clean α-Al₂O₃(0001) slab, surface Al atom (bonded to 3 O, and to O of the adsorbate; 0.5 Å above the adsorbate-free surface's top heavy atom) beside intact adsorbed HCHO, coverage = 0.73/nm2 by r²SCAN on r²SCAN+rVV10 geometries => ground-state q_Bader(Al) 2.48 e, Bader charge of Al with the core hole (hole charge included) 2.96 e